Calculated properties

## TlPdEr in P-62m
r2SCAN results
absorption cross section per unit volume of a small sphere in water from 400 to 700 nm: 15 μm²/μm³
absorption cross section per unit volume of a small sphere in water from 700 to 1350 nm: 5.6 μm²/μm³

## Co2Zr5 in C2/c
r2SCAN results
absorption cross section per unit volume of a small sphere in water from 400 to 700 nm: 13 μm²/μm³
absorption cross section per unit volume of a small sphere in water from 700 to 1350 nm: 4.2 μm²/μm³

## Pd3Mg2Si2 in R3m
r2SCAN results
absorption cross section per unit volume of a small sphere in water from 400 to 700 nm: 33 μm²/μm³
absorption cross section per unit volume of a small sphere in water from 700 to 1350 nm: 5.0 μm²/μm³

## Pd7Sb3 in C2/m
r2SCAN results
absorption cross section per unit volume of a small sphere in water from 400 to 700 nm: 21 μm²/μm³
absorption cross section per unit volume of a small sphere in water from 700 to 1350 nm: 5.5 μm²/μm³

## Ga2Ni3Ca2 in C2/m
r2SCAN results
absorption cross section per unit volume of a small sphere in water from 400 to 700 nm: 23 μm²/μm³
absorption cross section per unit volume of a small sphere in water from 700 to 1350 nm: 6.1 μm²/μm³

## WTaO6 in Fm-3m
r2SCAN results
absorption cross section per unit volume of a small sphere in water from 400 to 700 nm: 2.2 μm²/μm³
absorption cross section per unit volume of a small sphere in water from 700 to 1350 nm: 4.9 μm²/μm³

## SnPd4Sr2Sb3 in P-4m2
r2SCAN results
absorption cross section per unit volume of a small sphere in water from 400 to 700 nm: 32 μm²/μm³
absorption cross section per unit volume of a small sphere in water from 700 to 1350 nm: 6.4 μm²/μm³

## SnGa3Pd4Sr2 in P-4m2
r2SCAN results
absorption cross section per unit volume of a small sphere in water from 400 to 700 nm: 35 μm²/μm³
absorption cross section per unit volume of a small sphere in water from 700 to 1350 nm: 3.6 μm²/μm³

## CoMg3La in P21/m
r2SCAN results
absorption cross section per unit volume of a small sphere in water from 400 to 700 nm: 16 μm²/μm³
absorption cross section per unit volume of a small sphere in water from 700 to 1350 nm: 4.4 μm²/μm³

## Ru2LaP2 in I4/mmm
r2SCAN results
absorption cross section per unit volume of a small sphere in water from 400 to 700 nm: 15 μm²/μm³
absorption cross section per unit volume of a small sphere in water from 700 to 1350 nm: 7.7 μm²/μm³

## Pd2ScSr in P4/mmm
r2SCAN results
absorption cross section per unit volume of a small sphere in water from 400 to 700 nm: 31 μm²/μm³
absorption cross section per unit volume of a small sphere in water from 700 to 1350 nm: 6.5 μm²/μm³

## Y4MgAl3 in P4/mmm
r2SCAN results
absorption cross section per unit volume of a small sphere in water from 400 to 700 nm: 14 μm²/μm³
absorption cross section per unit volume of a small sphere in water from 700 to 1350 nm: 2.8 μm²/μm³